Simulation summary

Compound  Symmetry  System  Functional  Remark  γ_surf [J/m²]
monoclinic intermetallic Ca3CuAg (101)  No. 11  -  r2SCAN+rVV10  -  0.69
FeGeSi30  P1  (113) surface, no spin  DFT (r2SCAN)  may be polar  1.55
CsErZnTe3  Cmcm  (041) surface  DFT (r2SCAN)  -  0.31
rhodarsenide (Rh2As)  -  (101)-oriented surface  DFT (PBEsol)  -  1.63
tetragonal intermetallic FeCo5Ga2 (101)  No. 139  -  DFT (r2SCAN)  -  2.14
orthorhombic intermetallic Y2Rh2In (001)  No. 71  -  DFT (r2SCAN)  -  1.29
monoclinic ordered Ti3Sn0.75Si0.25O8 (011)  No. 5  -  DFT (r2SCAN)  -  1.13
triclinic Y3CuO6 (yttrium copper oxide)  No. 2  (1-10)-oriented surface  DFT (r2SCAN)  -  0.96
orthorhombic intermetallic ScIrCu (112)  No. 74  -  DFT (r2SCAN)  -  1.90
tetragonal intermetallic Hf5Zn3 (104)  No. 123  -  DFT (r2SCAN)  -  1.91
monoclinic MgAl(HAsO4)(AsO4)·2H2O (001)  No. 4  -  r2SCAN+rVV10  -  0.77
triclinic Ag4Hg3Sn2Se9 (silver mercury tin selenide)  No. 1  (001)-oriented surface  r2SCAN+rVV10  -  0.35